First-principles data

At the HSE06 hybrid DFT level, an O vacancy close to the interface between SiO2 and 4H-SiC(11-20) (distance to interface 2 = 4.0 Å, in a-SiO2, Si coordination number 2) (remark: one site in one model; shallow levels aren't counted) shows a most stable defect charge state at the valence-band edge of 4H-SiC of 2 e and an equilibrium charge state at EF = EC in 4H-SiC of 0.00 e.